Calculations on the reaction CCCHCC* → CCCCC* + H* on Al/Co-terminated CoAl(110) precovered with 3.3 I per nm² (0.91 nm² cell) with RPBE//rev-vdW-DF2 (remark: not checked against measurements) yield a ΔE_rxn (species adsorbed separately) of 0.78 eV.

Calculations on SiF2CH3(ads) → SiFCH3(ads) + F(ads) on the Pt(111) surface with optB88-vdW//rev-vdW-DF2 (remark: not checked against measurements) yield a ΔE_rxn (species adsorbed separately) of 1.58 eV.

With RPBE//r2SCAN+rVV10, we obtain for the reaction O-H* + InCp → O-In* + CpH (first ligand exchange) on hydroxylated wurtzite ZnO(0001) with 5.6 bridging OH/nm² (1.08 nm² surface cell) (remark: not checked against measurements; the polar slab has an unscreened field) a ΔE_rxn from the separated reactants to the separated products of 0.01 eV, an energy of reaction from isolated reactants to adsorbed products, before any product desorbs of 0.40 eV and an energy needed to release the adsorbed product into the gas phase of -0.39 eV.

Calculations on the reaction Ti-O + HCl → Ti-Cl + H-O of one molecule with one Ti-O bond in a-SrTiO3 (at one 1.78 Å bond picked for a low product, with the attacked Ti bonded to 4 O, and the leaving O to 1 Ti and 3 Sr at angles of 91°, 107° and 148° to the bond) with r2SCAN on r2SCAN+rVV10 geometries (remark: the same calculation in r2SCAN+rVV10 missed its lab check on reaction energies; a learned potential made the glass; other bonds change too; the search is unsure in glasses with a metal; the molecule falls apart with no barrier; the attacked bond doesn't fully break; includes a lasting rearrangement of the glass) yield an E(product) − E(empty glass) − E(free molecule) of -1.19 eV.

Calculations on SiH2Cl2* dissociation to SiHCl2* and H* on the Co/Si-terminated CoSi(100) surface at a preadsorbed CO coverage of 3.4 nm⁻² (surface cell area 1.17 nm²) with RPBE//rev-vdW-DF2 (remark: not checked against measurements) yield a ΔE_rxn (species adsorbed separately) of 0.20 eV.

With r2SCAN+rVV10, we obtain for the reaction PH2* + H* → PH* + H2(g) (elimination from an adsorbed fragment; the group's H leaves with the other site's H) at the two atoms of one dimer (Ge-PH2 and Ge-H) on otherwise H-covered Ge(001)-2×1 (2.56 nm² cell) (remark: not checked against measurements) a reaction energy to the separated products at the best site found of 1.07 eV.

Calculations on the elementary step hfac* + H2O* → H(hfac)* + OH* over Ir(100) (Hhfac: hexafluoroacetylacetone (enol), hfac: hexafluoroacetylacetonate) with optB88-vdW//rev-vdW-DF2 (remark: not checked against measurements) yield a ΔE_rxn (species adsorbed separately) of -0.30 eV.

Calculations on CF3CCHC(CF3)O* → CF3CCHC(CF2)O* + F*, Al/Cu-terminated θ-CuAl2(101) with rev-vdW-DF2 (remark: not checked against measurements) yield a ΔE_rxn (species adsorbed separately) of -1.30 eV.

With r2SCAN+rVV10, we obtain for the reaction SiH4 → SiH3* + H* (dissociative adsorption) on bare Ti(0001) facet (1.19 nm² surface cell) (remark: not checked against measurements; r2SCAN+rVV10's magnetism here may be an artefact) a reaction energy ΔE, separated reactants → product, at the most favorable site found of -2.82 eV.

Calculations on the reaction NiCl* → Ni* + Cl* on Ni/Si-terminated NiSi(010) (axes b < a < c) with optB88-vdW//rev-vdW-DF2 (remark: this method puts whole depositions too far uphill) yield a ΔE_rxn (species adsorbed separately) of -0.16 eV.

With r2SCAN+rVV10//rev-vdW-DF2, we obtain for the surface reaction Si2H6(a) → 2 SiH3(a) on Si-terminated TaSi2 (10-12) precovered with 7.9 Br per square nanometre (surface cell area 1.53 nm²) (remark: not checked against measurements; the surface itself rearranges; it may split as it lands; an adsorbed state may be short-lived; the layer has a lower arrangement that the search missed; may include a further rebuilding of the surface) a ΔE_rxn (species adsorbed separately) of 1.47 eV.

Calculations on the ligand transfer F* + TiCl4 → Cl* + TiFCl3, which hands Cl to a top Al atom (originally bonded to 6 F; already with 2 Cl in place of as many F) on α-AlF3(01-12) at its sixfold-coordinated site (1.92 nm² surface cell) with r2SCAN+rVV10 (remark: not checked against measurements; the ligand ends on another atom) yield a ΔE_rxn (separated reactants → separated products) of 0.15 eV.